formula, symmetry, system, method, remark, result
CdHg2Te3, I-4m2, "(100) surface, 9.2 Å film", Stillinger-Weber (force field), -, surface energy 0.48 J/m2
Ir3RhCo4, R3m, "(11-20) surface plane, d_slab = 5.3 Å", DFT (r2SCAN), -, density of states within about 0.2 eV of the Fermi level 1.059 states/eV per atom; spin polarisation near the Fermi level -22.08 %; largest spin moment on one atom 2.126 μB
Hf2CuGa2, P4/mbm, "(100) surface plane, d_slab = 6.3 Å", DFT (LDA), doubtful, density of states within about 0.2 eV of the Fermi level 0.870 states/eV per atom
Co2AuTe4, I41/amd, "Mn_{Co}, substituted fraction x = 1/8", DFT (PBEsol), -, lattice constant a 7.667 Å; lattice constant c 10.82 Å; mean distance from the doped site to its 6 nearest neighbours 2.607 Å; change in volume per atom 1.121 %
VTiTaC3, P3m1, "v_{Ti}×, 24-atom cell, chemical potentials of the pure elements", DFT (r2SCAN), -, defect formation energy 6.81 eV
TaTi2SnS8, C2/m, "V_{S}× (site 2 of 4), 24-atom cell, chemical potentials of the pure elements", DFT (r2SCAN), doubtful: it includes the strain energy of another functional's geometry, defect formation energy 2.71 eV
Co3Pt2Ni4, C2/m, "(110) surface, 9.7 Å film", DFT (PBEsol), -, mean distance to the nearest neighbour 2.446 Å; distance between the film's outermost nuclei 8.545 Å; shortest distance between two atoms 2.394 Å
rock-salt GaSb, -, -, SevenNet-0 (machine-learned potential), -, volume 24.3 Å³/atom
BaCrNiAs2, I-4m2, "V_{Ba}×, 25-atom supercell", OFR2, -, density of states within about 0.4 eV of the Fermi level 0.395 states/eV per atom; spin polarisation near the Fermi level 50.84 %; net spin moment of the cell 8.002 μB; largest spin moment on one atom 2.330 μB
LiMgLa2Au4Zn4, C2/m, -, DFT (r2SCAN), -, bulk modulus 81 GPa
Cs2GeBr6, Fm-3m, "(110) surface, 7.5 Å film", PBEsol+D3, -, electron affinity 4.85 eV
MnAgIn2Te4, I-42m, -, DFT (PBEsol), -, lattice constant a 6.483 Å; lattice constant c 12.53 Å
In6GaSn2, C2/m, -, hybrid DFT (HSE06), -, density of states within about 0.4 eV of the Fermi level 0.405 states/eV per atom
Y7Pd2Se2, Imm2, "V_{Y}× (next to 2 Pd and 2 Se), 33-atom cell, chemical potentials of the pure elements", r2SCAN+D3(BJ), -, defect formation energy 2.69 eV
LaIrIn4, Pmma, -, DFT (PBEsol), "doubtful: the average over energy may be far from the value at the Fermi level itself, and can even change the other way", density of states within about 0.4 eV of the Fermi level 0.418 states/eV per atom
PtBiSb, P213, "(001) surface plane, d_slab = 9.9 Å", DFT (r2SCAN), -, work function 4.54 eV
Pb2CdSe3, P-3m1, -, DFT (PBEsol), without LO-TO splitting, top optical phonon 152 cm-1
Hf5Mn4Fe, P4/mmm, -, DFT (r2SCAN), -, density of states within about 0.2 eV of the Fermi level 1.218 states/eV per atom; spin polarisation near the Fermi level -48.36 %; largest spin moment on one atom 3.299 μB
MgCu2SiS3Se, Cm, "Br substituting for S (site 2 of 2), 1 in 12", DFT (r2SCAN), -, lattice constant a 7.703 Å; lattice constant b 7.771 Å; lattice constant c 6.537 Å; mean distance from the doped site to its 4 nearest neighbours 2.638 Å; change in volume per atom 2.527 %
D022 VAl3, -, "Co_{V}, substituted fraction x = 1/9", HISS, -, density of states within about 0.4 eV of the Fermi level 0.125 states/eV per atom
FrNaH2, P4/nmm, "(100) surface plane, d_slab = 13.5 Å", hybrid DFT (HSE06), -, ionization energy 4.19 eV
Au4Cu5Zn, C2/m, "(010) surface plane, d_slab = 5.8 Å", DFT (PBEsol), -, density of states within about 0.2 eV of the Fermi level 0.321 states/eV per atom
ScRuPtSn, I-4m2, "(100) surface plane, d_slab = 4.3 Å", PBEsol+DMFT, -, largest lasting moment of a d shell in the paramagnet 0.118 μB; largest instantaneous moment of a d shell 1.468 μB; mass enhancement of the quasiparticles 1.159
InAl5N3As3, Cm, "P_{As} (site 2 of 3), substituted fraction x = 1/9", hybrid DFT (HSE06), -, calculated widest gap near the Fermi level 0.506 eV; calculated gap between filled and empty levels 0.506 eV
Ba3Ta2TiO9, P-3m1, -, SG4, -, density of states within about 0.4 eV of the Fermi level 0.232 states/eV per atom
HgZn2S3, R3m, "(11-20) surface plane, d_slab = 3.9 Å", hybrid DFT (HSE06), -, mean distance to the nearest neighbour 2.293 Å; distance between the film's outermost nuclei 2.652 Å; shortest distance between two atoms 2.257 Å
InGa5AsSb5, P2, "V_{Ga}× (site 2 of 3), 24-atom cell, chemical potentials of the pure elements", hybrid DFT (HSE06), doubtful: it includes the strain energy of another functional's geometry, defect formation energy 2.96 eV
Ta3Si2, P4/mbm, -, SCAN, -, density of states within about 0.4 eV of the Fermi level 0.492 states/eV per atom
Ga3AlSb4, C2221, "Sn substituting for Sb (next to 4 Ga), 1 in 16", DFT (LDA), doubtful: it includes the strain energy of another functional's geometry, substitution energy 0.54 eV
La4AsPSe2, C2, -, AM05, -, calculated band gap 0.00 eV
SrAgBiSe3, P21/m, "(010) surface, 8.4 Å film", rev-vdW-DF2, -, ionization energy 5.33 eV
Ba3Ga2, C2/c, "(110) surface, 18.4 Å film", DFT (r2SCAN), -, mean distance to the nearest neighbour 3.075 Å; distance between the film's outermost nuclei 16.83 Å; shortest distance between two atoms 2.465 Å